DFT results

Calculations on the recoil ejection of Si from the surface of clean Si0.5Ge0.5(100)-p(2×2) surface with buckled dimers (kick 50° from the outward normal at a random open azimuth to the Si atom, which has 3 Si-Ge bonds to the surface and lies 0.88 Å below the highest atom, 1.22 nm² cell at 0 K) with r²SCAN molecular dynamics (remark: not checked against measurements) yield an estimated outward kinetic energy E_k retained by the silicon atom after ejection by a recoil of 7.029 eV of 0.09 eV, an estimated outward kinetic energy E_k retained by the silicon atom after ejection by a recoil of 7.416 eV of 0.35 eV, an estimated outward kinetic energy E_k retained by the silicon atom after ejection by a recoil of 8.046 eV of 0.74 eV and an estimated outward kinetic energy E_k retained by the silicon atom after ejection by a recoil of 13.41 eV of 3.60 eV.